{"formula": "hexagonal lanthanum oxide", "sg": "P-3m1, trigonal", "case": "substitutional C impurity at the O site, charge 0, spin 1, on the O site with 6 La at a mean 2.73 Å, about C2h symmetry, nucleus: La with 6 O at 2.34 to 2.74 Å and 1 C at 2.80 Å, 2.8 Å from the atom with the most spin, mean of 2 alike", "xc": "HSE", "remark": "the isotropic part lacks core polarization", "principal ¹³⁹La hyperfine value (smallest in size) [MHz]": 2.80, "principal ¹³⁹La hyperfine value (middle in size) [MHz]": 4.74, "principal ¹³⁹La hyperfine value (largest in size) [MHz]": 25.9}
{"formula": "monoclinic zirconia", "sg": "P21/c, monoclinic", "case": "complex formed by a substitutional La impurity at the Zr site and a substitutional Si impurity at the Zr site, charge 0, spin 1/2, about C1 symmetry, nucleus: La with 8 O at 2.22 to 2.94 Å, part of the defect, 4.59 Å from the atom with the most spin", "xc": "HSE", "remark": "a lower, rearranged state exists; the isotropic part lacks core polarization", "principal ¹³⁹La hyperfine value (smallest in size) [MHz]": 11.5, "principal ¹³⁹La hyperfine value (middle in size) [MHz]": 12.0, "principal ¹³⁹La hyperfine value (largest in size) [MHz]": 39.2}
{"formula": "monoclinic HfO2", "sg": "P21/c", "case": "La on Hf's site next to Lu on Hf's site, charge -1, spin 1/2, about C1 symmetry, nucleus: La with 7 O at 2.24 to 2.45 Å, part of the defect, 2.3 Å from the atom with the most spin", "xc": "HSE", "remark": "this charge is never the stable one; the isotropic part lacks core polarization", "principal ¹³⁹La hyperfine value (smallest in size) [MHz]": 120, "principal ¹³⁹La hyperfine value (middle in size) [MHz]": 121, "principal ¹³⁹La hyperfine value (largest in size) [MHz]": 276}